RPBE//rev-vdW-DF2 gives the decomposition of surface-bound C2H6 to 2 surface-bound CH3 fragments on the Ru(10-11) facet (remark: only an estimate, as no saddle converged) a transition-state level on the energy profile, with the gas-phase reactant as zero of 2.30 eV.
RPBE//rev-vdW-DF2 predicts that the surface reaction MoOBr4(a) → MoBr4(a) + O(a) on the Si termination of hexagonal MoSi2(10-11) (remark: only an estimate, as no saddle converged; further bonds break past the saddle) has a transition-state level on the energy profile, with the gas-phase reactant as zero of -1.13 eV.
rev-vdW-DF2 predicts that the reaction Mo((CH3)3CN)2(N(CH3)2)2* → Mo(CH3C(CH2)(CH3)N)((CH3)3CN)(N(CH3)2)2* + H* on Mo(110) precovered with 1.1 (CH3)3CN per nm² (supercell area of 1.75 nm²) (remark: this method missed its lab check on clean surfaces' barriers) has a transition-state level on the energy profile, with the gas-phase reactant as zero of -3.44 eV and a difference in gas-referenced transition-state energy between the covered and clean surfaces (covered − clean) of 0.48 eV.
RPBE//rev-vdW-DF2 gives the reaction RhCp(CO)2* → Rh(cyclo[CCHCHCHCH])(CO)2* + H* on Rh(211) (remark: the barrier may be too low, as DFT didn't follow the whole path; it probably has a faster way to split) a transition-state level on the energy profile, with the gas-phase reactant as zero of -1.98 eV.
r²SCAN+rVV10//rev-vdW-DF2 gives Ir(CH2CHCH2)(CO)3* → Ir(CO)3* + CH2CHCH2* on Ir(111) (remark: the same calculation in rev-vdW-DF2 missed its lab check; it probably has a faster way to split) a transition-state level on the energy profile, with the gas-phase reactant as zero of -4.01 eV.
r²SCAN+rVV10//rev-vdW-DF2 predicts that the reaction Al(C2H5)3* → Al(C2H5)2* + C2H5* on Al-terminated θ-CuAl2(001) precovered with 21.9 Cu per nm² (1.46 nm² cell) (remark: the same calculation in rev-vdW-DF2 missed its lab check on clean surfaces' barriers; the layer has a lower arrangement that the search missed; the surface itself rearranges; counts from the reactant's rearranged layer; the layer is metastable) has a transition-state level on the energy profile, with the gas-phase reactant as zero of -2.11 eV and a difference in gas-referenced transition-state energy between the covered and clean surfaces (covered − clean) of -0.82 eV.
RPBE//rev-vdW-DF2 gives the dissociation of adsorbed Hacac into adsorbed acac and H on Cu(111) (Hacac: acetylacetone (enol), acac: acetylacetonate) a transition-state level on the energy profile, with the gas-phase reactant as zero of 1.85 eV.
optB88-vdW//rev-vdW-DF2 gives the reaction Ni(acac)2* → Ni(CH3C(O)CC(CH3)O)(acac)* + H* on Al/Ni-terminated NiAl(110) precovered with 12.2 Al per nm² (1.64 nm² cell, acac: acetylacetonate) (remark: the same calculation in rev-vdW-DF2 missed its lab check on clean surfaces' barriers) a transition-state level on the energy profile, with the gas-phase reactant as zero of -2.18 eV.
RPBE//rev-vdW-DF2 gives the bond-breaking step that turns adsorbed SiF3N(CH3)2 into adsorbed SiF2N(CH3)2 plus fluorine adatom on Co/Si-terminated CoSi(100) a transition-state level on the energy profile, with the gas-phase reactant as zero of 1.13 eV.
optB88-vdW//rev-vdW-DF2 gives the reaction Co(iPr-amd)2* → Co(CH3CH(CH2)NC(CH3)NCH(CH3)CH3)(iPr-amd)* + H* on Al/Co-terminated CoAl(110) (iPr-amd: N,N'-diisopropylacetamidinate) (remark: the same calculation in rev-vdW-DF2 missed its lab check) a transition-state level on the energy profile, with the gas-phase reactant as zero of -2.18 eV.